First-principles data

non-crystalline AlO₀.₇₇N₀.₄₉ by DFT (r2SCAN) (remark: a learned potential made the glass) → static dielectric constant ε0 8.87
amorphous In6Ge5Se89 by r²SCAN with HSE06's shift (remark: a learned potential made the glass) → real part of the refractive index at 1550 nm 2.763
non-crystalline ZrO₂-Al₂O₃-La₂O₃-Nb₂O₅ (molar ratio 58.2:19.9:14.2:7.8) by r²SCAN+rVV10 (remark: a learned potential made the glass) → mass density (ρ) 5.071 g/cm3, modulus of elasticity 114 GPa, ⟨CN_cation⟩ 6.01, average bond distance 2.148 angstrom, formation energy per atom -3.48 eV per atom
non-crystalline SiO₂-B₂O₃ (molar ratio 94.7:5.3) by DFT (r2SCAN) (remark: a learned potential made the glass) → static dielectric constant ε0 3.63
amorphous B44Mg30Al26 oxide by DFT (r2SCAN) (remark: a learned potential made the glass) → static dielectric constant ε0 6.50
non-crystalline In₂O₃-Ga₂O₃-ZnO (33.3 mol% ZnO and 20 mol% Ga₂O₃, balance In₂O₃) by DFT (r2SCAN) (remark: a learned potential made the glass) → static dielectric constant ε0 15.7
amorphous Si86Zr14 oxynitride with 56% N by DFT (r2SCAN) (remark: a learned potential made the glass) → static dielectric constant ε0 8.19
amorphous Ti89Ta11 oxide by r²SCAN with HSE06's shift (remark: a learned potential made the glass) → theoretical E_Tauc 4.09 eV, real part of the refractive index at 633 nm 2.397
amorphous Ge23P9Se68 by r²SCAN with HSE06's shift (remark: a learned potential made the glass) → real part of the refractive index at 1550 nm 2.499
amorphous Ge37Ga6Te57 by r²SCAN+rVV10 (remark: a learned potential made the glass) → mass density (ρ) 5.498 g/cm3, modulus of elasticity 26.5 GPa, average number of nearest neighbors per atom 2.96, average bond distance 2.709 angstrom, formation energy per atom 0.00734 eV per atom
non-crystalline Ta₂O₅-TeO₂ (molar ratio 9.3:90.7) by r²SCAN with HSE06's shift (remark: a learned potential made the glass) → theoretical E_Tauc 3.79 eV, real part of the refractive index at 633 nm 2.179
amorphous As22Sn15Ge13Se50 by DFT (r2SCAN) (remark: a learned potential made the glass) → static dielectric constant ε0 19.8
non-crystalline SnO₂-Ga₂O₃-ZnO (molar ratio 80.2:7:12.8) by r²SCAN with HSE06's shift (remark: a learned potential made the glass) → theoretical E_Tauc 2.18 eV, real part of the refractive index at 633 nm 2.073
non-crystalline SnO₂-MgO-ZnO-In₂O₃ (molar ratio 62.8:16:14.9:6.4) by DFT (r2SCAN) (remark: a learned potential made the glass) → static dielectric constant ε0 15.1
non-crystalline Te₃₁Ge₂₉Si₂₄Sb₁₆ by r²SCAN with HSE06's shift (remark: a learned potential made the glass; this method failed a lab check: Tauc gap, between like materials) → theoretical E_Tauc 0.457 eV
non-crystalline Al₀.₅Si₀.₃₅Zr₀.₁₅O₁.₅₂N₀.₁₅ by r²SCAN with HSE06's shift (remark: a learned potential made the glass) → theoretical E_Tauc 5.33 eV, real part of the refractive index at 633 nm 1.740
non-crystalline S₆₆Si₁₇Se₁₇ by DFT (r2SCAN) (remark: a learned potential made the glass) → static dielectric constant ε0 4.83
non-crystalline Se₈₅Ge₁₀Te₅ by DFT (r2SCAN) (remark: a learned potential made the glass) → static dielectric constant ε0 9.01
non-crystalline GeO₂-doped HfO₂ (5 mol% GeO₂) by r²SCAN+rVV10 (remark: a learned potential made the glass) → mass density (ρ) 9.234 g/cm3, modulus of elasticity 143 GPa, ⟨CN_cation⟩ 6.29, average bond distance 2.094 angstrom, formation energy per atom -3.63 eV per atom
amorphous Hf59Si23Y18 oxide by r²SCAN+rVV10 (remark: a learned potential made the glass) → mass density (ρ) 7.059 g/cm3, modulus of elasticity 126 GPa, ⟨CN_cation⟩ 5.86, average bond distance 2.073 angstrom, formation energy per atom -3.56 eV per atom
non-crystalline Se₆₂Si₃₈ by r²SCAN+rVV10 (remark: a learned potential made the glass) → mass density (ρ) 3.198 g/cm3, modulus of elasticity 15.8 GPa, average number of nearest neighbors per atom 2.76, average bond distance 2.297 angstrom, formation energy per atom -0.363 eV per atom
amorphous Si48Y36Al16 oxide by r²SCAN with HSE06's shift (remark: a learned potential made the glass) → theoretical E_Tauc 6.39 eV, real part of the refractive index at 633 nm 1.701
non-crystalline HfO₂-ZrO₂-Al₂O₃ (molar ratio 86.2:11.3:2.6) by r²SCAN with HSE06's shift (remark: a learned potential made the glass) → theoretical E_Tauc 5.32 eV, real part of the refractive index at 633 nm 2.107
amorphous Hf86Zr14 oxynitride with 12% N by DFT (r2SCAN) (remark: a learned potential made the glass) → static dielectric constant ε0 22.1
amorphous Ta44Zr37Hf19 oxide by r²SCAN+rVV10 (remark: a learned potential made the glass) → mass density (ρ) 7.059 g/cm3, modulus of elasticity 109 GPa, ⟨CN_cation⟩ 6.05, average bond distance 2.056 angstrom, formation energy per atom -3.36 eV per atom
non-crystalline B₁₅C₁₄N₂₄Si₄₇ (density 2.261 g/cm³) by r²SCAN+rVV10 (remark: a learned potential made the glass) → modulus of elasticity 149 GPa, average bond distance 1.917 angstrom, formation energy per atom -0.233 eV per atom, hydrostatic pressure P -5.0 GPa
non-crystalline In₂O₃-Ga₂O₃-SiO₂ (molar ratio 55.5:26.4:18.2) by DFT (r2SCAN) (remark: a learned potential made the glass) → static dielectric constant ε0 13.2
non-crystalline Se₇₆Ge₂₄ by r²SCAN+D3 (remark: a learned potential made the glass) → theoretical band gap Eg excluding band-tail states 1.83 eV
non-crystalline Se₄₉Sb₂₆As₂₅ by DFT (r2SCAN) (remark: a learned potential made the glass) → static dielectric constant ε0 21.2
non-crystalline S₅₅Te₃₈As₇ by r²SCAN+rVV10 (remark: a learned potential made the glass) → mass density (ρ) 3.951 g/cm3, modulus of elasticity 15.0 GPa, average number of nearest neighbors per atom 2.15, average bond distance 2.420 angstrom, formation energy per atom 0.108 eV per atom
non-crystalline Al₀.₃₆Si₀.₃₅Sc₀.₂₉O₁.₂N₀.₃₂ by hybrid DFT (HSE06) (remark: a learned potential made the glass) → theoretical bandgap with tail states 4.31 eV
a-Ni₆₇Y₂₃W₁₀ by DFT (r2SCAN) (remark: a learned potential made the glass) → mass density (ρ) 8.573 g/cm3, average number of nearest neighbors per atom 11.6, average bond distance 2.737 angstrom, formation energy per atom -0.129 eV per atom